single Ti-for-W substitution in a freestanding 2H-WS₂ monolayer strained in plane to εxx = εyy = +2% | r2SCAN+rVV10 + spin-orbit coupling (remark: such values missed their lab check) | transition level above valence band (0/-1) 0.63 eV | transition level below conduction band (0/-1) 0.80 eV | transition level relative to the vacuum level (0/-1) -5.16 eV | transition level above valence band (-1/-2) 1.66 eV | transition level below conduction band (-1/-2) -0.23 eV | transition level relative to the vacuum level (-1/-2) -4.13 eV
CuAu-I ordered InGaAs₂ [P4̄m2], antimony on the gallium site, net spin 0 μB at charge +2 and 1 μB at charge +1 | DD-r2SCAN | transition level above valence band (+2/+1) 0.46 eV | transition level below conduction band (+2/+1) 0.20 eV
3C-SiC [F4̄3m], interstitial carbon, net spin 1 μB at charge +1 and 2 μB at charge 0 | DD-r2SCAN (remark: the spin is unsure) | transition level above valence band (+1/0) 1.77 eV | transition level below conduction band (+1/0) 0.84 eV
cubic Sc₂O₃ [Ia3̄], ruthenium in an interstitial position | HSE06 (remark: a lower state may be missing; less sure for a partly filled d or f shell; the carriers may be the host's own; a charge may not be stable; the host's gap may be too narrow; this method missed its lab check) | transition level above valence band (+4/+3) 0.53 eV | transition level below conduction band (+4/+3) 5.18 eV